Simulation summary

cubic Ca₃SnSe₄ in Pm-3m / r2SCAN+rVV10 / density 4.42 g/cm^3 / energy above the convex hull of competing phases 14 meV/atom / cohesive energy of the solid 4.47 eV atom⁻¹
anticotunnite sodium sulfide(100) surface / DFT (r2SCAN) / surface energy γ 0.41 J m⁻²
CaGa4O7 in C2/c / DFT (r2SCAN) / computed band gap 3.33 eV
triclinic LiMgScTeO₆ in P1, pair: Mg Sc / a learned potential / lowest energy to swap two atoms with a machine-learned force field (MLFF-optimized cells, not reoptimized by DFT) 0.10 eV / MLIP energy of the most stable alternative ordering relative to the crystal (smallest cells, or any cell if clearly below the crystal, relaxed with the MLIP but not DFT) 1 meV/atom
Au8RuSb7F48 in P-1 / r2SCAN+rVV10 / ΔEf -1.93 eV atom⁻¹
tetragonal CsSc₃Ir₂Sn in I4/mmm / DFT (r2SCAN) (remark: the magnetic order is undecided) / magnetic moment 0.02 μB/atom
tetragonal Hf₅H₄S₂ in I4/mmm / DFT (r2SCAN) / density 10.86 g/cm^3 / energy above the convex hull of competing phases 68 meV/atom / cohesive energy of the solid 5.14 eV atom⁻¹ / DOS(EF) 0.24 per eV per atom
monoclinic BaNd₂Ir₂H₁₂Te in C2/m, point defect Ca_{Nd} / the study of a defect (r2SCAN, against HSE06's band edges) / defect formation energy for a midgap Fermi level, minimized over the allowed atomic chemical potentials 0.84 eV
trigonal GaAl₂Se₃ in P-3c1 / r2SCAN+D4 / magnetic moment 0.00 μB/atom
Ti4Nb2InB10S2 in P-6m2 / DFT (r2SCAN) / density 5.30 g/cm^3 / energy above the convex hull of competing phases 30 meV/atom / cohesive energy of the solid 6.38 eV atom⁻¹ / DOS(EF) 0.22 per eV per atom
monoclinic LiAg₂₄Ca₇F₄₈ in Cm / hybrid DFT (HSE06) / cell volume per atom 16.4 Å³/atom
orthorhombic BeCN₂ in Fddd / DFT (r2SCAN) / computed minimum direct energy gap 4.95 eV
LiZn2BO4 in I-42m, O vacancy / the study of a defect (r2SCAN, against HSE06's band edges) / E_f(V_O) at EF = E_VBM + Eg/2 in the O-poor limit 1.31 eV
CaY2HfSe6 in Fdd2 / r2SCAN+rVV10 / computed band gap 1.50 eV
PbTi7Si16O48 in P2 / r2SCANh / density 3.47 g/cm^3
rhombohedral Ba₂LaCu₄ in R-3m / r2SCAN+rVV10 / computed band gap 0.00 eV
rhombohedral Cs₈Li₄Ge₁₂SbAs₃ in R3 / DFT (r2SCAN) / shear modulus 12 GPa / Young modulus 29 GPa
tetragonal MgGa₂Te₄ in I-4 / DD-RSH-CAM with spin-orbit coupling / computed band gap 2.15 eV
Hf3Zr2Si4 in P41212 / DFT (r2SCAN) / mean formation energy of a set of vacancies 2.62 eV
marcasite-type ruthenium diarsenide / DFT (r2SCAN) / ΔEf -0.46 eV atom⁻¹
xenotime-type scandium arsenate, point defect Zr_{Sc} / the study of a defect in HSE06 (with r2SCAN+rVV10's lattice and size correction) / impurity donor depth below the bottom of the conduction band with the HSE06 hybrid functional 1.34 eV / HSE06 defect acceptor level above the VBM 4.81 eV / deepest defect level from the nearest band edge (HSE06) 1.34 eV
monoclinic Ge₂Si₅H₂ in Pm / r2SCAN+D4 / ΔEf 0.04 eV atom⁻¹
rhombohedral Ca₂NiRu₂(0001) surface in R-3m, spin-restricted / DFT-PBEsol / surface energy γ 0.35 J m⁻²
MoSi2-type FeAl₂(001) surface in I4/mmm / DFT (r2SCAN) / work function φ 3.32 eV
cubic Mg₂RhGa(111) surface in Fm-3m / r2SCAN+rVV10 (remark: perhaps lowered by a distortion) / surface energy γ 1.02 J m⁻²
monoclinic ZrTe₂O₈ in C2/c / DFT (r2SCAN) / ΔEf -1.66 eV atom⁻¹
tetragonal Bi₄PdO₅(SO₄)₂ in P-4 / DFT (r2SCAN) / ΔEf -1.22 eV atom⁻¹
orthorhombic barium orthotitanate in Pnma / r2SCANh / magnetic moment 0.00 μB/atom
triclinic Ni₇Ga₂O₁₀ in P-1 / r2SCAN+U / energy above the convex hull of competing phases 61 meV/atom
hexagonal Cu₃Se₂S in P6₃/mmc / a learned potential, on slabs that it relaxed and DFT didn't / average surface energy of the equilibrium crystal shape from slabs relaxed with a machine-learned potential rather than DFT 0.60 J m⁻² / Wulff area fraction of the main facet family from slabs relaxed with a machine-learning potential but not with DFT 33 % / Wulff shape flatness (MLIP-relaxed slabs, no DFT relaxation) 1 / elongation of the Wulff polyhedron based on surface slabs relaxed by a machine-learned force field instead of DFT 1.19 / Wulff shape sphericity (MLIP-relaxed slabs, no DFT relaxation) 0.95
triclinic Li₂SrBr₄ in P-1 / DFT (r2SCAN) / shear modulus 7 GPa / Young modulus 19 GPa
tetragonal Sr₅CaSi₂O₁₀ in P4cc / hybrid DFT (HSE06) / ΔEf -3.04 eV atom⁻¹